Al9Cu3Mg in C2/m, monoclinic by r²SCAN => permittivity at 633 nm (ε1) -32, permittivity at 633 nm (ε2) 34
EuRuGa in P4/nmm by r²SCAN => permittivity at 633 nm (ε1) 5.1, permittivity at 633 nm (ε2) 17
ZrPdBaSe3 in P21/m, monoclinic by r2SCAN+rVV10 => permittivity at 633 nm (ε1) 13, permittivity at 633 nm (ε2) 5.2
NiHfSi3 in Cmmm, orthorhombic by r²SCAN => permittivity at 633 nm (ε1) 4.3, permittivity at 633 nm (ε2) 21
SnInMg14 in P4/mmm, tetragonal by r²SCAN => permittivity at 633 nm (ε1) -29, permittivity at 633 nm (ε2) 15
IrRhCrV in Pmmm, orthorhombic by r²SCAN => permittivity at 633 nm (ε1) -3.5, permittivity at 633 nm (ε2) 40
Mg3Ce in Fm-3m, cubic by r²SCAN => permittivity at 633 nm (ε1) -5.0, permittivity at 633 nm (ε2) 22
Ti2Cu3Ga3 in Pmmm by r²SCAN => permittivity at 633 nm (ε1) 3.7, permittivity at 633 nm (ε2) 13
InAu2Ba4 in Cmmm, orthorhombic by r²SCAN => permittivity at 633 nm (ε1) -4.1, permittivity at 633 nm (ε2) 6.5
Ca2Mg3Al in R-3m by r²SCAN => permittivity at 633 nm (ε1) -15, permittivity at 633 nm (ε2) 10
Be2Ni3Y in P6/mmm, hexagonal by r²SCAN => permittivity at 633 nm (ε1) -14, permittivity at 633 nm (ε2) 14
MnPtCuGa in F-43m by r²SCAN => permittivity at 633 nm (ε1) -2.0, permittivity at 633 nm (ε2) 11
Pd4Sr3Ge4 in Immm, orthorhombic by r²SCAN => permittivity at 633 nm (ε1) -6.8, permittivity at 633 nm (ε2) 8.6
Y3Zn4Ga4 in Immm by r²SCAN => permittivity at 633 nm (ε1) 7.9, permittivity at 633 nm (ε2) 25
Rh2ThGe2 in I4/mmm, tetragonal by r²SCAN => permittivity at 633 nm (ε1) 1.8, permittivity at 633 nm (ε2) 19
In2Yb in P63/mmc, hexagonal by r²SCAN => permittivity at 633 nm (ε1) 21, permittivity at 633 nm (ε2) 47
ordered VW0.5Mo0.5 in Fm-3m, cubic by r²SCAN => permittivity at 633 nm (ε1) 0.06, permittivity at 633 nm (ε2) 27
SrSbAs in Cm, monoclinic by r2SCAN+rVV10 => permittivity at 633 nm (ε1) 12, permittivity at 633 nm (ε2) 11
Ti2Nb4Ge5 in Ibam by r²SCAN => permittivity at 633 nm (ε1) 6.9, permittivity at 633 nm (ε2) 20
Sn3GaIr2Ba2 in Cm, monoclinic by r²SCAN => permittivity at 633 nm (ε1) -0.81, permittivity at 633 nm (ε2) 11
Zn3RhBa2Ge4 in P-4m2, tetragonal by r²SCAN => permittivity at 633 nm (ε1) -1.9, permittivity at 633 nm (ε2) 15
RuV7 in Im-3m, cubic by r²SCAN => permittivity at 633 nm (ε1) 1.6, permittivity at 633 nm (ε2) 30
Pd4Te in P-421c, tetragonal by r²SCAN => permittivity at 633 nm (ε1) -0.72, permittivity at 633 nm (ε2) 17
Nb5MgO8 in P4/m, tetragonal by r²SCAN => permittivity at 633 nm (ε1) 11, permittivity at 633 nm (ε2) 9.6